We ran r²SCAN on an O atom (bonded to 1 In, 1 Ga and 2 Zn at 1.85 to 2.35 Å) in amorphous phase of InGaZnO4 (3 K/ps quench) (defect-free, quenched sample 7) (remark: such values missed their lab check; a learned potential made the glass) and found that its oxygen-17 quadrupolar coupling C_Q is -2.84 MHz and its electric-field-gradient (EFG) asymmetry η is 0.13.